We ran DFT-r2SCAN on Sc$_2$OSe$_2$ (C2/m, no. 12) and found that its stiffness coefficient c$_{46}$ is -1.2 GPa.
When Ca8N5 (F-43m) is calculated with DFT-r2SCAN, the stiffness coefficient c$_{11}$ is 77.0 GPa, the stiffness coefficient c$_{12}$ is 47.7 GPa and the stiffness coefficient c$_{44}$ is 37.3 GPa.
We ran DFT-r2SCAN on Bi$_2$PtMg$_6$ (P-62m, no. 189) and found that its stiffness coefficient c$_{11}$ is 69.2 GPa, its stiffness coefficient c$_{12}$ is 32.0 GPa, its stiffness coefficient c$_{13}$ is 47.7 GPa, its stiffness coefficient c$_{33}$ is 54.2 GPa and its stiffness coefficient c$_{44}$ is 15.7 GPa.
When FeCu$_2$SbO$_6$ (P1, no. 1) is calculated with r2SCAN+U, the stiffness coefficient c$_{11}$ is 306 GPa, the stiffness coefficient c$_{12}$ is 146 GPa, the stiffness coefficient c$_{13}$ is 127 GPa, the stiffness coefficient c$_{22}$ is 273 GPa, the stiffness coefficient c$_{23}$ is 127 GPa and the stiffness coefficient c$_{33}$ is 265 GPa.
We ran DFT-r2SCAN on Al$_2$CuZr$_2$ (C2/m, no. 12) and found that its stiffness coefficient c$_{46}$ is -2.8 GPa.
We ran DFT-r2SCAN on Zr$_2$Y$_3$CaN$_6$ (C2/m, no. 12) and found that its stiffness coefficient c$_{11}$ is 364 GPa, its stiffness coefficient c$_{12}$ is 89.0 GPa, its stiffness coefficient c$_{13}$ is 94.3 GPa, its stiffness coefficient c$_{22}$ is 370 GPa, its stiffness coefficient c$_{23}$ is 96.5 GPa and its stiffness coefficient c$_{33}$ is 362 GPa.
We ran DFT-r2SCAN on TiZr$_2$N$_3$ (Immm, no. 71) and found that its stiffness coefficient c$_{44}$ is 130 GPa, its stiffness coefficient c$_{55}$ is 209 GPa and its stiffness coefficient c$_{66}$ is 136 GPa.
We ran DFT-r2SCAN on ScNiON (P4/mmm, no. 123) and found that its stiffness coefficient c$_{11}$ is 391 GPa, its stiffness coefficient c$_{12}$ is 104 GPa, its stiffness coefficient c$_{13}$ is 113 GPa, its stiffness coefficient c$_{33}$ is 457 GPa, its stiffness coefficient c$_{44}$ is 118 GPa and its stiffness coefficient c$_{66}$ is 148 GPa.
When Rh2Si (Pnma) is calculated with DFT-r2SCAN, the stiffness coefficient c$_{44}$ is 96.2 GPa, the stiffness coefficient c$_{55}$ is 88.2 GPa and the stiffness coefficient c$_{66}$ is 137 GPa.
When ZnCoMn$_2$ (P4mm, no. 99) is calculated with DFT-r2SCAN, the stiffness coefficient c$_{11}$ is 161 GPa, the stiffness coefficient c$_{12}$ is 95.4 GPa, the stiffness coefficient c$_{13}$ is 82.7 GPa, the stiffness coefficient c$_{33}$ is 145 GPa, the stiffness coefficient c$_{44}$ is 102 GPa and the stiffness coefficient c$_{66}$ is 125 GPa.
When NiZnLa$_2$O$_6$ (R-3, no. 148) is calculated with r2SCAN+U, the stiffness coefficient c$_{11}$ is 250 GPa, the stiffness coefficient c$_{12}$ is 141 GPa, the stiffness coefficient c$_{13}$ is 125 GPa, the stiffness coefficient c$_{33}$ is 292 GPa, the stiffness coefficient c$_{44}$ is 72.2 GPa and the stiffness coefficient c$_{14}$ is 10.1 GPa.
When NbTaO$_5$ (Pnma, no. 62) is calculated with DFT-r2SCAN, the stiffness coefficient c$_{44}$ is 57.8 GPa, the stiffness coefficient c$_{55}$ is 35.5 GPa and the stiffness coefficient c$_{66}$ is 31.1 GPa.